Simulation summary

Crystal; Case; Theory; Remark; Result
Hf_Zr point defect in suspended monolayer 1T-ZrS₂; -; rev-vdW-DF2; -; q at EF = E_VBM + Eg/2 0.00 e
Cl_Si at the (211) twin boundary in C11b WSi₂; Γ = 1/0.85 atoms/nm²; r2SCAN meta-GGA; not checked against measurements; "change in Griffith work of interfacial separation per solute atom (Rice-Wang, negative if embrittling), solute kept at the site where cleavage finds it -2.72 eV; change in ideal work of separation per area, solute remaining where cleavage leaves it -0.51 J m-2; surface binding energy of the solute with respect to a substitutional site in bulk WSi₂, solute left in place on cleavage, negative for binding -4.65 eV"
GaEt3 adsorbed on hydroxylated anatase TiO2(001), with 4.7 terminal OH per nm²; coverage 0.78 per nm², intact; r2SCAN+rVV10; the real surface's reconstruction is left out; "length of the shortest adsorbate-to-surface Ga-O bond 2.17 Å; largest adsorption-induced change in Ga-C bond length 0.022 Å"
layered h-Al₀.₆₇Sc₀.₃₃N (constrained flat) with 6.25 cat.% Mg and charge-compensating nitrogen vacancies (2.08% of N sites); stress-free, Al₂₉Sc₁₆Mg₃N₄₇ SQS supercell, one configuration; r2SCAN meta-GGA; not checked against measurements; energy relative to the wurtzite phase 71.2 meV per formula unit